When tetragonal Hf2Pb (#140) is calculated with DFT (PBEsol), the cell volume per atom is 22.4 Å^3/atom. We ran HSE06 hybrid DFT on orthorhombic Na8AgAuBr6 (#71) and found that its calculated electronic band gap is 1.91 eV.